DFT results

With r2SCAN+rVV10, we obtain for amorphous Al$_{0.48}$Zr$_{0.31}$La$_{0.21}$O$_{1.352}$N$_{0.202}$ (remark: a learned potential made the glass) a density (d) of 4.791 g/cc, a Young's modulus of 121 GPa, a cation coordination number (mean) of 5.49, a mean bond length of 2.126 Å and a formation energy E$_{f}$ of -3.21 eV atom⁻¹.

Calculations on amorphous Al oxide with r²SCAN (remark: a learned potential made the glass) yield a DC dielectric constant of 8.03.

With r²SCAN, we obtain for amorphous Ni$_{69}$Zr$_{16}$Hf$_{15}$ (at.%) (remark: a learned potential made the glass) a density (d) of 9.858 g/cc, a mean bond length of 2.673 Å and a formation energy E$_{f}$ of -0.345 eV atom⁻¹.

Calculations on amorphous (In$_{2}$O$_{3}$)$_{0.664}$(Al$_{2}$O$_{3}$)$_{0.206}$(ZnO)$_{0.131}$ with r2SCAN with HSE06's shift (remark: a learned potential made the glass) yield a refractive index n at λ = 633 nm of 2.031.

With r2SCAN with HSE06's shift, we obtain for amorphous Ta50Y50 oxide (remark: a learned potential made the glass) a theoretical optical band gap (Tauc) of 4.93 eV and a refractive index n at λ = 633 nm of 2.061.

Calculations on amorphous (SiO$_{2}$)$_{0.85}$(SrO)$_{0.15}$ with r²SCAN (remark: a learned potential made the glass) yield a theoretical E$_{gap}$ (incl. tail states) of 4.42 eV.

Calculations on amorphous As43Ag5Se52 with r2SCAN with HSE06's shift (remark: a learned potential made the glass) yield a refractive index n at λ = 1550 nm of 3.114.

With r²SCAN, we obtain for amorphous Si94Ba6 oxide (remark: a learned potential made the glass) a DC dielectric constant of 4.71.

With r²SCAN, we obtain for amorphous Hf85Ti8Ta7 oxide (remark: a learned potential made the glass) a DC dielectric constant of 19.6.

Calculations on amorphous (Ta$_{2}$O$_{5}$)$_{0.79}$(Ga$_{2}$O$_{3}$)$_{0.21}$ with r²SCAN (remark: a learned potential made the glass) yield a DC dielectric constant of 16.6.

With r2SCAN+rVV10, we obtain for amorphous (SiO$_{2}$)$_{0.919}$(Al$_{2}$O$_{3}$)$_{0.081}$ (remark: a learned potential made the glass) a density (d) of 2.341 g/cc, a Young's modulus of 73.5 GPa, a cation coordination number (mean) of 4.02, a mean bond length of 1.636 Å and a formation energy E$_{f}$ of -2.98 eV atom⁻¹.

With r2SCAN+rVV10, we obtain for amorphous (ZnO)$_{0.411}$(Ga$_{2}$O$_{3}$)$_{0.143}$(HfO$_{2}$)$_{0.286}$(SnO$_{2}$)$_{0.16}$ (remark: a learned potential made the glass) a density (d) of 6.828 g/cc, a Young's modulus of 118 GPa, a cation coordination number (mean) of 5.08, a mean bond length of 2.019 Å and a formation energy E$_{f}$ of -2.33 eV atom⁻¹.